Simulation summary

Calculations on chalcopyrite ZnSiN2 with PET-MAD-S 1.6 (machine-learned potential) yield a bulk modulus K of 205 GPa. Calculations on the indium gallium sulfide InGaS2 (space group #11) (+2.4% equibiaxial strain in (010)) with PBEsol yield a computed electronic band gap of 0.76 eV.